First-principles data

Formula  System  Theory  Remark  Result
elementary step Co(CO)* + * → Co* + CO* on CoSi(100) (Co/Si termination)  -  harmonic transition-state theory on RPBE//rev-vdW-DF2  no saddle, as the path falls straight to the products  log10 of the forward rate constant in s⁻¹ (200 °C) 7.2; log10 of the forward rate constant in s⁻¹ (300 °C) 8.1; log10 of the forward rate constant in s⁻¹ (400 °C) 8.7; log10 of the backward rate constant in s⁻¹ (300 °C, per site at unit coverages) 8.0
a-Al₂O₃/a-InGa₃Zn₂O₈ stack  Al atom (bonded to 5 O at 1.80 to 1.97 Å; 0.1 Å into the amorphous Al2O3 from the interface) in a stack  r2SCAN ΔSCF on HSE06 geometries  atoms' shifts narrowly missed their lab check; one small model of the interface; the frozen core made Al's shifts 12% off in test molecules  core-level Al 2p binding-energy shift (relative to the mean line inside the amorphous Al2O3) 0.28 eV
low-density a-InGaZnO₄ (ρ = 4.75 g/cm³)  O atom (bonded to 2 In and 1 Ga; 3.63 Å from the defect) at an O vacancy (charge +2; the missing O was bonded to 2 In and 1 Zn; nearest metals In at 2.5 Å, Zn at 2.6 Å, In at 2.7 Å, Ga at 3.3 Å and Ga at 3.6 Å)  HSE06 on r2SCAN geometries  such values missed their lab check; a learned potential made the glass; the structure isn't a minimum in HSE06; includes a lasting rearrangement of the glass  quadrupole coupling C_Q of ¹⁷O -6.07 MHz
pair of neutral Be and I atoms in vacuum  lowest electronic state found, relative to the separate atoms  scalar-relativistic r2SCAN  not checked against measurements; the basis may hold a barely bound electron too tightly  interaction energy (0.3 Å apart) 1739.7 eV